| formula | symmetry | functional | remark | formation energy [eV per atom] |
|---|---|---|---|---|
| cubic PdPtScY | No. 216 | HSE06 | - | -1.19 |
| cubic W<sub>4</sub>TiSc | No. 216 | PET-OMAD-S (machine-learned potential) | - | 0.03 |
| trigonal SrH<sub>2</sub>S<sub>2</sub> | No. 164 | rev-vdW-DF2 | - | -1.01 |
| TaNbCSe2 | P3m1 | HSE06+D3(BJ) | - | -0.95 |
| tetragonal Cu<sub>2</sub>RuNb | No. 123 | LDA | - | -0.01 |
| W2TiMoTe8 | P-6m2 | HSE06 | doubtful: it includes the strain energy of another functional's geometry | -0.31 |
| orthorhombic CaBa<sub>2</sub>F<sub>6</sub> | No. 71 | PBEsol | - | -3.89 |
| rhombohedral Ni<sub>3</sub>Pt | No. 166 | PBEsol | - | 0.04 |
| Ni2Cu3Al3 | P-62m | SevenNet-l3i5 (machine-learned potential) | - | -0.37 |
| monoclinic Nb<sub>2</sub>GaInMg<sub>4</sub>N<sub>8</sub> | No. 6 | PBEsol | - | -0.84 |
| rhombohedral Sr<sub>4</sub>Te<sub>3</sub> | No. 166 | r2SCAN | - | -1.70 |
| orthorhombic RhPtMo<sub>2</sub> | No. 65 | SCAN | - | -0.34 |
| rhombohedral In<sub>4</sub>SSe<sub>3</sub>Te<sub>2</sub> | No. 160 | vdW-DF | doubtful: it includes the strain energy of another functional's geometry | -0.37 |
| monoclinic CdBr<sub>3</sub> | No. 5 | PET-OMAD-S (machine-learned potential) | - | -0.73 |
| trigonal HfLaSbO<sub>6</sub> | No. 149 | r2SCAN | - | -2.95 |
| trigonal Al<sub>8</sub>YSc<sub>3</sub> | No. 156 | OFR2 | doubtful: it includes the strain energy of another functional's geometry | -0.51 |
| cubic SnTiBa<sub>2</sub>S<sub>6</sub> | No. 225 | PBEsol | - | -1.32 |
| hexagonal Ti<sub>6</sub>Si<sub>2</sub>As | No. 189 | PBEsol | - | -0.81 |
| tetragonal ordered AuBr<sub>0.5</sub>I<sub>0.5</sub> | No. 113 | r2SCAN-L | doubtful: it includes the strain energy of another functional's geometry | -0.23 |
| ZrRuGa | Imma | r2SCAN+SOC | - | -0.58 |
| trigonal Pd<sub>2</sub>LaSrP<sub>2</sub> | No. 164 | SCAN | doubtful: it includes the strain energy of another functional's geometry | -1.31 |
| Ba4CaS5 | I4/mmm | rVV10 | doubtful: it includes the strain energy of another functional's geometry | -2.26 |
| rhombohedral perovskite AlBiO<sub>3</sub> | - | rSCAN | - | -2.36 |
| orthorhombic Ta<sub>2</sub>TiC<sub>3</sub> | No. 71 | SevenNet-0 (machine-learned potential) | - | -0.78 |
| TaTiVCu | Ama2 | BEEF-vdW | - | 0.08 |
| Al3BN4 | R3m | rev-vdW-DF2 | doubtful: it includes the strain energy of another functional's geometry | -1.30 |
| tetragonal NaLaOSe | No. 129 | SevenNet-l3i5 (machine-learned potential) | - | -2.31 |
| HfGe2TiO8 | Cmm2 | PBEsol | - | -2.50 |
| rhombohedral Nb<sub>3</sub>HfO<sub>6</sub> | No. 148 | LDA | - | -2.98 |
| monoclinic ZrAg<sub>4</sub>Te<sub>3</sub>S | No. 8 | r2SCAN | - | -0.47 |
| monoclinic HgTi<sub>2</sub>I<sub>2</sub>Br<sub>2</sub> | No. 12 | rVV10 | doubtful: it includes the strain energy of another functional's geometry | -0.97 |
| orthorhombic NbGaO<sub>4</sub> | No. 18 | LDA | - | -2.58 |